Computed values

## cubic pyrochlore Pb2Ta2O7
r2SCAN+rVV10 results
mass density: 9.64 g/cm3
decomposition energy ΔEd (compound minus competing phases): 63 meV/atom
cohesion energy: 6.36 eV/atom

## Ti2BN (Cmcm)
DFT-r2SCAN results
mass density: 4.96 g/cm3
decomposition energy ΔEd (compound minus competing phases): 19 meV/atom
cohesion energy: 6.52 eV/atom
density of states at the Fermi energy: 0.34 per eV per atom

## Sc2GeTe4 (C2/m)
DFT-r2SCAN results
mass density: 5.31 g/cm3
decomposition energy ΔEd (compound minus competing phases): 53 meV/atom
cohesion energy: 3.99 eV/atom

## La3RhSn2 (Pnma)
r2SCAN+rVV10 results
mass density: 7.13 g/cm3
decomposition energy ΔEd (compound minus competing phases): 1 meV/atom
cohesion energy: 5.17 eV/atom
density of states at the Fermi energy: 0.07 per eV per atom

## Sc2InSe4 (C2/m)
DFT-r2SCAN results
mass density: 4.81 g/cm3
decomposition energy ΔEd (compound minus competing phases): 71 meV/atom
cohesion energy: 4.47 eV/atom

## CsTl2NbS4 (I-42m)
r2SCAN+rVV10 results
mass density: 5.19 g/cm3
decomposition energy ΔEd (compound minus competing phases): 19 meV/atom
cohesion energy: 4.07 eV/atom

## GeMoO4 (I41md)
r2SCAN+U results
mass density: 6.16 g/cm3
decomposition energy ΔEd (compound minus competing phases): 32 meV/atom

## C4S2F12 (P21/c)
r2SCAN+rVV10 results
mass density: 2.57 g/cm3
decomposition energy ΔEd (compound minus competing phases): 297 meV/atom
cohesion energy: 4.05 eV/atom

## Zr6ON2 (P-31m)
r2SCAN+rVV10 results
mass density: 6.88 g/cm3
decomposition energy ΔEd (compound minus competing phases): 24 meV/atom
cohesion energy: 6.98 eV/atom
density of states at the Fermi energy: 0.73 per eV per atom

## SrZn2N2 (P-3m1)
DFT-r2SCAN results
mass density: 6.10 g/cm3
decomposition energy ΔEd (compound minus competing phases): -5 meV/atom
cohesion energy: 3.29 eV/atom

## Hf6BeSb2 (P-62m)
r2SCAN+rVV10 results
mass density: 12.11 g/cm3
decomposition energy ΔEd (compound minus competing phases): -78 meV/atom
cohesion energy: 6.03 eV/atom
density of states at the Fermi energy: 0.35 per eV per atom

## Dy2O2(SO4) (C2/c)
r2SCAN+rVV10 results
mass density: 7.25 g/cm3
decomposition energy ΔEd (compound minus competing phases): -86 meV/atom

## Cd3In2S6 (P3m1)
r2SCAN+rVV10 results
mass density: 4.70 g/cm3
decomposition energy ΔEd (compound minus competing phases): 87 meV/atom
cohesion energy: 3.24 eV/atom

## AgCuInGaTe4 (I-4)
r2SCAN+rVV10 results
mass density: 5.99 g/cm3
decomposition energy ΔEd (compound minus competing phases): 5 meV/atom
cohesion energy: 3.17 eV/atom

## Pr2Co15Al2 (R-3m)
DFT-r2SCAN results
mass density: 8.02 g/cm3
decomposition energy ΔEd (compound minus competing phases): 61 meV/atom
density of states at the Fermi energy: 0.67 per eV per atom

## Cr3GaC2 (P63/mmc)
DFT-r2SCAN results
mass density: 6.35 g/cm3
decomposition energy ΔEd (compound minus competing phases): 8 meV/atom
cohesion energy: 4.82 eV/atom
density of states at the Fermi energy: 0.51 per eV per atom

## Fe6AlGe (P4/mmm)
DFT-r2SCAN results
mass density: 7.91 g/cm3
cohesion energy: 4.45 eV/atom

## CaMgTl (Pnma)
r2SCAN+rVV10 results
mass density: 5.51 g/cm3
decomposition energy ΔEd (compound minus competing phases): 12 meV/atom
cohesion energy: 2.50 eV/atom
density of states at the Fermi energy: 0.62 per eV per atom

## Co3GaSnS2 (R-3m)
r2SCAN+rVV10 results
mass density: 7.08 g/cm3
decomposition energy ΔEd (compound minus competing phases): 70 meV/atom
cohesion energy: 4.27 eV/atom

## Sc2Hf3Ge4 (P21/c)
r2SCAN+rVV10 results
mass density: 8.91 g/cm3
decomposition energy ΔEd (compound minus competing phases): -2 meV/atom
cohesion energy: 5.83 eV/atom
density of states at the Fermi energy: 0.56 per eV per atom

## Li7W5O16 (P1)
r2SCAN+U results
mass density: 6.94 g/cm3
decomposition energy ΔEd (compound minus competing phases): 57 meV/atom

## ScZr3TaC5 (R3m)
DFT-r2SCAN results
mass density: 7.38 g/cm3
decomposition energy ΔEd (compound minus competing phases): 77 meV/atom
cohesion energy: 7.57 eV/atom
density of states at the Fermi energy: 0.15 per eV per atom

## CaPtF6 (R-3)
r2SCAN+rVV10 results
mass density: 5.21 g/cm3
decomposition energy ΔEd (compound minus competing phases): -84 meV/atom
cohesion energy: 4.31 eV/atom
measured: density = 4.86 g/cm³ (LiSbF6 type, powder)

## Zr2Ge (I4/mcm)
DFT-r2SCAN results
mass density: 7.05 g/cm3
decomposition energy ΔEd (compound minus competing phases): -25 meV/atom
cohesion energy: 5.89 eV/atom
density of states at the Fermi energy: 0.46 per eV per atom